compound & system & theory & remark & calculated E_g (slab, before recoil) [eV] \\
\hline
α-cristobalite SiO₂(101) with 4.9 F per nm², after adding 0.6 HF per nm² & recoil ejection of H from the surface, H recoil perpendicular to and away from the surface, outermost site, 1 H–O surface bond, cell area 1.63 nm², 0 K & DFT (r2SCAN) & on a coarse k-mesh that may miss the band edges & 7.02 \\
initially bare Ge(100), with buckled dimers (p(2×2)), then modified (added F: 15.6 per nm²) & recoil ejection of F from the surface, kick along the outward normal to the F atom, which has 1 F-Ge bond to the surface and is outermost, 1.28 nm² cell at 0 K & DFT (r2SCAN) & on a coarse k-mesh that may miss the band edges & 1.64 \\
bare amorphous InGaZnO4 & recoil ejection of Ga from the surface, kick along the outward normal to the Ga atom, which has 4 Ga-O bonds to the surface and lies 1.28 Å below the highest atom, 1.16 nm² cell at 0 K & DFT (r2SCAN) & a learned potential made the glass; on a coarse k-mesh that may miss the band edges & 2.02 \\
NH₂/NH-terminated a-Si₃N₄, reconstructed, then dosed with HF at 3.4 nm⁻² & recoil ejection of Si from the surface, kick along the outward normal to the Si atom and not to its ligands, which has 3 Si-N and 1 Si-F bonds to the surface or its ligands and lies 2.02 Å below the highest atom, 1.16 nm² cell at 0 K & DFT (r2SCAN) & a learned potential made the glass; on a coarse k-mesh that may miss the band edges & 4.44 \\